Calculated properties

CaInN in P4/nmm by hybrid DFT (HSE06) (remark: doubtful: it includes the strain energy of another functional's geometry) → formation energy -0.5 eV per atom
GdSe2Tl in No. 166 by DFT-PBEsol → formation energy -1.4 eV per atom
CaYCuTe3 in P21/m by r2SCAN+rVV10+SOC (remark: doubtful: it includes the strain energy of another functional's geometry) → formation energy -1.3 eV per atom
Co6Cu5Ru3 in No. 156 by DFT-PBEsol (remark: doubtful) → formation energy 0.1 eV per atom
BaCoO3 in No. 63 by hybrid DFT (HSE06) (remark: doubtful: it includes the strain energy of another functional's geometry) → formation energy -1.8 eV per atom
Cr3Mn2Ta in No. 38 by DFT (r2SCAN) → formation energy 0.3 eV per atom
Cu2GaInPt4 in No. 139 by OFR2 → formation energy -0.4 eV per atom
HfTiGe in I4/mmm by WC (remark: doubtful: it includes the strain energy of another functional's geometry) → formation energy -0.7 eV per atom
AsCdCs2K2P in No. 160 by SevenNet-l3i5 (machine-learned potential) → formation energy -0.4 eV per atom
Co3Ge8Ni in No. 5 by PET-OMat-S (machine-learned potential) → formation energy -0.2 eV per atom
Pb3CdS2Te2 in Pm by DFT (r2SCAN) → formation energy -0.5 eV per atom
AsCuMg in No. 186 by hybrid DFT (HSE06) (remark: doubtful: it includes the strain energy of another functional's geometry) → formation energy -0.4 eV per atom
Co2Ni2PtRh3 in No. 8 by DFT (r2SCAN) → formation energy 0.0 eV per atom
NiPtAl in Pnma by DFT (r2SCAN) → formation energy -0.7 eV per atom
AlGaInSb3 in No. 156 by PET-OMat-S (machine-learned potential) → formation energy -0.1 eV per atom
AuAg2In in I-4m2 by WC (remark: doubtful: it includes the strain energy of another functional's geometry) → formation energy -0.1 eV per atom